{"formula": "AlGa2N3 (11-20) surface", "sg": "P3m1", "case": "4.8 Å thick film", "xc": "r²SCAN+rVV10", "ionisation energy [eV]": 5.66}
{"formula": "HfO8SnZr2", "case": "sheet", "xc": "DFT (PBEsol)", "ionisation energy [eV]": 8.00}
{"formula": "lead selenide", "sg": "Cmcm", "case": "sheet, 3 layers thick", "xc": "DFT (LDA)", "ionisation energy [eV]": 4.72}
{"formula": "alpha-sodium metavanadate (001) surface", "case": "5.5 Å thick film", "xc": "DFT (PBE)", "ionisation energy [eV]": 7.07}
{"formula": "N2ScY (110) surface", "sg": "P4/mmm", "case": "21.3 Å thick film", "xc": "DFT (r2SCAN)", "ionisation energy [eV]": 3.35}
{"formula": "monoclinic indium monoselenide", "case": "sheet, 2 layers thick", "xc": "DFT (LDA)", "ionisation energy [eV]": 5.67}
{"formula": "BN", "case": "sheet", "xc": "BLYP", "ionisation energy [eV]": 5.51}
{"formula": "hexagonal lanthanum oxysulfide (11-20) surface", "case": "10.2 Å thick film", "xc": "optB86b-vdW", "ionisation energy [eV]": 4.33}
{"formula": "AlBiO3 (11-20) surface", "sg": "R-3", "case": "10.1 Å thick film", "xc": "PBE+D3(BJ)", "ionisation energy [eV]": 5.90}
{"formula": "RbLiF2", "sg": "C2/c", "case": "(001) surface, 7.7 Å film", "xc": "DFT (PBE)", "ionisation energy [eV]": 5.73}
{"formula": "α-germanium telluride (11-20) surface", "case": "8.4 Å thick film", "xc": "hybrid DFT (HSE06)", "ionisation energy [eV]": 5.07}
{"formula": "AlGaNP (11-20) surface", "sg": "P3m1", "case": "8.7 Å thick film", "xc": "DFT (LDA)", "ionisation energy [eV]": 5.09}
{"formula": "GeSi4Sn (010) surface", "sg": "Cm", "case": "6.0 Å film with H-terminated surfaces", "xc": "hybrid DFT (HSE06)", "ionisation energy [eV]": 5.23}
{"formula": "In2N5Sc3 (100) surface", "sg": "C2/m", "case": "18.6 Å thick film", "xc": "DFT (PBEsol)", "ionisation energy [eV]": 3.83}
{"formula": "wurtzite GeSi (11-20) surface", "sg": "P6_3mc", "case": "9.9 Å film with H-terminated surfaces", "xc": "DFT (PBEsol)", "ionisation energy [eV]": 4.60}
{"formula": "monoclinic InGaO3", "sg": "C2/m", "case": "(001) surface, 11.8 Å film", "xc": "DFT (PBEsol)", "ionisation energy [eV]": 6.56}
{"formula": "TlGaSeTe", "sg": "P4/mbm", "case": "(100) surface, 4.2 Å film", "xc": "PW91", "ionisation energy [eV]": 5.32}
{"formula": "SiSn (11-20) surface", "sg": "P3m1", "case": "4.3 Å film with H-terminated surfaces", "xc": "DFT (PBE)", "ionisation energy [eV]": 5.04}
{"formula": "BiSbSeTe2", "sg": "R3m", "case": "sheet, 3 layers thick", "xc": "PBE0@PBE", "remark": "doubtful", "ionisation energy [eV]": 5.13}
{"formula": "Ga2Ge2O7 (001) surface", "sg": "C2/c", "case": "9.3 Å thick film", "xc": "DFT (LDA)", "ionisation energy [eV]": 7.62}
{"formula": "In2AlN3", "sg": "Cmc21", "case": "(100) surface, 10.2 Å film", "xc": "DFT (PBEsol)", "ionisation energy [eV]": 5.28}
{"formula": "InGaPAs", "sg": "R3m", "case": "(11-20) surface, 4.1 Å film", "xc": "hybrid DFT (HSE06)", "ionisation energy [eV]": 5.77}
{"formula": "MoSe4W", "sg": "Pmma", "case": "sheet, 3 layers thick", "xc": "HSEsol", "ionisation energy [eV]": 5.37}
{"formula": "AsIn2P (001) surface", "sg": "P2_13", "case": "3.7 Å thick film", "xc": "DFT (r2SCAN)", "ionisation energy [eV]": 5.62}
{"formula": "As3BGa2 (11-20) surface", "sg": "P3m1", "case": "7.7 Å thick film", "xc": "PBE+D3(BJ)", "ionisation energy [eV]": 4.98}
{"formula": "PbS4W (001) surface", "sg": "I4_1/a", "case": "11.6 Å thick film", "xc": "DFT (r2SCAN)", "ionisation energy [eV]": 6.31}
{"formula": "YbH2", "sg": "Pnma", "case": "(110) surface, 8.9 Å film", "xc": "hybrid DFT (HSE06)", "remark": "4f levels left out", "ionisation energy [eV]": 5.46}
{"formula": "Al3As3GaSb (010) surface", "sg": "Cm", "case": "8.1 Å thick film", "xc": "PBE+D3(BJ)", "ionisation energy [eV]": 5.14}
{"formula": "titanium dioxide(B)", "sg": "C2/m", "case": "(100) surface, 17.3 Å thick film", "xc": "PBE+U", "ionisation energy [eV]": 7.22, "experiment": "TiO2 (phase not stated): ionisation energy 7.3 eV"}
{"formula": "SeTeW", "sg": "P-3m1", "case": "sheet, 3 layers thick", "xc": "HSE06@PBE", "remark": "doubtful", "ionisation energy [eV]": 4.34}
{"formula": "Al2AsP (11-20) surface", "sg": "R3m", "case": "5.9 Å thick film", "xc": "DFT (PBEsol)", "ionisation energy [eV]": 5.46}
{"formula": "CdHgTe2", "sg": "R3m", "case": "(11-20) surface, 6.9 Å film", "xc": "hybrid DFT (HSE06)", "ionisation energy [eV]": 5.49}